First-principles data

Crystal & Case & Method & Remark & Activation barrier [eV] \\
\hline
otherwise H-passivated Si(001)-2×1 surface with non-rebonded SB steps & reaction SiH2Cl* + H* → SiH2* + HCl(g) (elimination from an adsorbed fragment; the group's Cl leaves with the other site's H) at two neighbouring atoms of a step's edge (Si-SiH2Cl and Si-H), in-plane supercell area 4.73 nm² & r2SCAN+rVV10 & not checked against measurements; a lower path may exist & 2.94 \\